DFT results

Crystal & Space group & System & Method & Remark & Result \\
\hline
Si(111) surface with each topmost Si atom bonded to one H atom & - & etch step (*Si)3SiH + I(g) → (*Si)3Si• + HI(g) (I• taking H), 1.15 nm² cell & r2SCAN+rVV10 & this method missed its lab check on barriers; semilocal DFT tends to lower or remove radicals' barriers; the product is barely a minimum; the saddle may be that of another motion & reverse barrier (from the adsorbed products) 0.02 eV \\
NbC (niobium monocarbide) & Fm$\bar{3}$m, no. 225 & Al at the Nb position & r2SCAN & - & Bader charge of Al 2.48 e; magnetic moment of Al 0.0 μB; relaxation volume -3.0 Å³; shortest Al-C distance 2.18 Å \\
m-ZrO$_{2}$($\bar{1}$11) hydroxylated with 4.5 bridging OH nm⁻² & - & trimethoxy(propyl)silane adsorbed, 1.33 nm² cell & transition-state theory on optB88-vdW//r2SCAN+rVV10 & not checked against measurements; includes a rearrangement of the surface & Arrhenius activation energy of molecular desorption (250 °C) 1.93 eV; log10 of the rate constant of molecular desorption in s⁻¹ (150 °C) 0.6; log10 of the rate constant of molecular desorption in s⁻¹ (250 °C) 5.0; log10 of the rate constant of molecular desorption in s⁻¹ (350 °C) 8.0; log10 of the rate constant of molecular desorption in s⁻¹ (450 °C) 10.1 \\
SiH adsorbed on Mo(110) precovered with 10.7 F per nm² & - & 1.12 nm² cell & rev-vdW-DF2 & this method missed its lab check on clean surfaces; the layer rearranges into a higher form than its reference, and a lower one may exist; the layer has a lower arrangement that the search missed & formation energy (against SiH4(g) and H2(g)) -1.14 eV; change in adsorption energy from the clean surface (positive if weaker) 0.35 eV \\